Crystal	Symmetry	Case	Method	Remark	Average DOS within approximately ±0.2 eV of the Fermi level [states/eV per atom]
orthorhombic MnCoAlB2 (0 1 0) surface	Amm2	thickness t = 8.7 Å	HSEsol	-	0.261
orthorhombic HfPtSi2 (0 1 0) surface	Pmn21	thickness t = 17.1 Å	LDA	doubtful	0.406